| Crystal | Symmetry | Functional | Calculated least direct gap [eV] |
|---|---|---|---|
| HPdRb | Cmcm, No. 63 | HSE06 hybrid DFT | 1.85 |
| Tl2Pt3SeS3 | P-1 | HSE06 hybrid DFT | 0.90 |
| Li5O4 | C2/m, No. 12 | r2SCAN+rVV10 | 0.95 |
| Cs2P7Rb | Cm, No. 8 | r2SCAN+rVV10 | 2.42 |